Computed values

With RPBE on r²SCAN geometries, we obtain for an interstitial aluminum atom in ruthenium monosilicide in Pm-3m (remark: not checked against measurements; it pushes an atom of Si off its site) a solution energy of Al relative to bulk Al of 5.26 eV.

Calculations on molybdenum interstitial in amorphous TaC (starting positions at the largest voids, after relaxation, mean over sites) with RPBE on r²SCAN geometries (remark: not checked against measurements; a learned potential made the glass; an estimate, as the glass settled further at some sites; the glass settled further at some sites) yield a solution energy relative to bulk Mo of -0.30 eV.

With PBEsol on r²SCAN geometries, we obtain for an iridium-for-nitrogen substitution in Ti2AlN in P6_3/mmc (remark: not checked against measurements) an E_sol(Ir) vs. bulk Ir and N2 of 7.86 eV.

Calculations on an indium-for-boron substitution in niobium diboride in P6/mmm with r2SCAN (remark: not checked against measurements; the ideal crystal is unstable in this method) yield a solution energy of In relative to bulk In and bulk B of 7.55 eV.

Calculations on a cadmium-for-aluminum substitution in Mo3Al in Pm-3n with r2SCAN (remark: not checked against measurements) yield a solution energy of Cd relative to bulk Cd and bulk Al of 2.39 eV.

Calculations on a zinc-for-niobium substitution in Nb4N3 in I4/mmm (lowest-energy inequivalent site) with RPBE on r²SCAN geometries (remark: not checked against measurements) yield a solution energy of Zn relative to bulk Zn and bulk Nb of 2.12 eV.

Calculations on silicon interstitial in amorphous Ru72B28 (starting positions at the largest voids, after relaxation, mean over sites) with r2SCAN (remark: not checked against measurements; a learned potential made the glass) yield a solution energy relative to bulk Si of -0.66 eV and a saddle-point solution energy of the lowest-barrier hop vs. bulk Si of 0.57 eV.

With r2SCAN, we obtain for iridium interstitial in amorphous GeSe (charge q = +2, EF − E_VBM = Eg/2, mean of the per-cell minimum-energy sites) (remark: not checked against measurements; a learned potential made the glass; charge or spin leaves the guest in some cells) a solution energy relative to bulk Ir of -0.23 eV and a solution energy with a gas-phase Ir atom as reference of -7.33 eV.

With r2SCAN, we obtain for an yttrium-for-tantalum substitution in ditantalum nitride in P-31m (remark: not checked against measurements) a solution energy of Y relative to bulk Y and bulk Ta of 0.51 eV.

With RPBE on r²SCAN geometries, we obtain for a calcium-for-titanium substitution in pentatitanium trisilicide in P6_3/mcm (lowest-energy inequivalent site) (remark: not checked against measurements) a solution energy of Ca relative to bulk Ca and bulk Ti of 1.98 eV.

With r2SCAN, we obtain for an osmium-for-nickel substitution in nickel disilicide in Fm-3m (chemical potentials bounded by the elemental phases or spontaneous vacancy formation, competing compounds not considered) (remark: not checked against measurements) an Os impurity formation energy in the Ni-rich limit, referenced to bulk Os of -1.06 eV and an Os impurity formation energy in the Si-rich limit, referenced to bulk Os of -1.39 eV.

With optB86b-vdW on r²SCAN geometries, we obtain for a copper-for-scandium substitution in ScAl in Pm-3m (remark: not checked against measurements; may not be converged with the cell's size) a solution energy of Cu relative to bulk Cu and bulk Sc of 0.82 eV.

With DD-PBE0 on r²SCAN geometries, we obtain for an extra Ge atom in porous organosilicate glass (SiCOH) with two methyl groups to three Si (charge +2, Fermi level at mid-gap, mean over cells' lowest sites) (remark: not checked against measurements; the glass is a bond-switching model) a solution energy with a gas-phase Ge atom as reference of -0.30 eV.

With PBEsol on r²SCAN geometries, we obtain for sodium interstitial in amorphous Ru72B28 (starting positions at the largest voids, after relaxation, mean over sites) (remark: not checked against measurements; a learned potential made the glass) a solution energy relative to bulk Na of 2.98 eV.

Calculations on an iron-for-gold substitution in purple gold in Fm-3m (chemical potentials bounded by the elemental phases or spontaneous vacancy formation, competing compounds not considered) with optB86b-vdW on r²SCAN geometries (remark: not checked against measurements) yield a Fe impurity formation energy in the Au-rich limit, referenced to bulk Fe of 1.13 eV and a Fe impurity formation energy in the Al-rich limit, referenced to bulk Fe of -0.19 eV.

Calculations on Cu on Ru's site in Ru2Al3 in I4/mmm with optB86b-vdW on r²SCAN geometries (remark: not checked against measurements) yield a solution energy of Cu relative to bulk Cu and bulk Ru of 1.13 eV.